Calculated properties

When AuIn$_{4}$ in I4$_{1}$/a is calculated with MACE-MPA-0 (machine-learned potential), the G$_{VRH}$ is 8.43 GPa, the Young's modulus (Voigt–Reuss–Hill average) is 23.64 GPa, the elastic stiffness c11 is 55.95 GPa, the elastic stiffness c12 is 31.09 GPa, the elastic stiffness c13 is 32.77 GPa and the elastic stiffness c33 is 59.59 GPa.
When MnCo$_{7}$ in P-6m2 is calculated with r²SCAN, the density of states N(E) averaged over approximately E$_{F}$ ± 0.2 eV is 0.856 states/eV per atom, the spin polarization near the Fermi level is -67.87 % and the maximum local spin moment is 3.410 μ_B.
When PdHF$_{6}$ in C2/m (+1.5% biaxial strain in the (001) plane) is calculated with r2SCAN+D3(BJ) (remark: doubtful: the average over energy may be far from the value at the Fermi level itself, and can even change the other way), the density of states N(E) averaged over approximately E$_{F}$ ± 0.2 eV is 0.663 states/eV per atom.
We ran MACE-MPA-0 (machine-learned potential) on MnNi$_{5}$Ga$_{4}$ in P4/mmm and found that its bulk modulus K is 151 GPa.
When ZrP$_{2}$O$_{6}$H$_{2}$ in P-3m1 (+1.6% biaxial strain in the (0001) plane, other dimensions held) is calculated with rev-vdW-DF2 (remark: doubtful), the m$_{h}$* (harmonic average over directions) is 1.981 m0.
We ran DFT-LDA on anti-CdCl2-type Cs2O in R-3m (remark: without LO-TO splitting) and found that its highest phonon wavenumber at q = 0 (without LO–TO splitting) is 325 cm⁻¹.
When Fe$_{7}$Pd in Pmmm is calculated with HSE, the calculated energy band gap is 0.00 eV.
When Gd6CoTe2 in P-62m (-1% uniaxial strain along [0001]) is calculated with GGA-PBEsol, the lattice constant a is 8.343 angstrom, the cell parameter along the c axis is 3.832 angstrom, the crystal density is 9.040 g/cm^3, the average nearest-neighbour interatomic distance is 2.985 angstrom, the shortest Co–X distance (X in the first shell) is 2.745 angstrom and the largest Co–ligand distance in the first coordination shell is 2.745 angstrom.
We ran GGA-PBEsol on MgTiCdGa in Pmmm (-0.5% biaxial strain in the (010) plane) and found that its density of states N(E) averaged over approximately E$_{F}$ ± 0.2 eV is 0.480 states/eV per atom, its ⟨v$_{F}$⟩ is 4.239 10⁵ m/s, its strain energy is 0.598 meV atom⁻¹ and its mean in-plane stress σ$_{∥}$ (positive = tensile) is -0.846 GPa.
When KGaSiS$_{4}$ in C2 is calculated with r²SCAN, the m$_{h}$* (harmonic average over directions) is 2.515 m0 and the energy difference ΔE with respect to the I-4 arrangement having 100% dissimilar-atom pairs is 32.51 meV atom⁻¹.
When Ba$_{2}$TiGeO$_{6}$ in P4/mmm (on the lattice of Ba2ZrGeO6) is calculated with vdW-DF-C09, the calculated energy band gap is 1.06 eV.
We ran TPSS on YCuO$_{3}$ in Pm-3m and found that its density of states N(E) averaged over approximately E$_{F}$ ± 0.2 eV is 0.205 states/eV per atom.
We ran GGA-PBEsol on Sc$_{5}$HfN$_{6}$ in C2/m (-0.5% uniaxial strain along [100]) and found that its density of states N(E) averaged over approximately E$_{F}$ ± 0.4 eV is 0.121 states/eV per atom, its strain energy is 0.397 meV atom⁻¹ and its stress along the uniaxial loading direction (positive for tension) is -2.092 GPa.
We ran DFT-LDA on TiFeCoGe in F-43m (on the lattice of CrFeCoGe) and found that its net spin moment is 0.19 μB/atom.
We ran MEAM (force field) on MnFe$_{3}$Ni$_{8}$ in Fmmm (+4.5% shear strain between [001] and [010]) and found that its strain energy is 6.521 meV atom⁻¹ and its shearing stress (τ) is 4.093 GPa.
When Mg$_{2}$SeS in P-4m2 (-3% uniaxial strain along [100], other dimensions held) is calculated with PBEsol+D3(BJ), the strain energy is 6.107 meV atom⁻¹ and the stress along the uniaxial loading direction (positive for tension) is -2.615 GPa.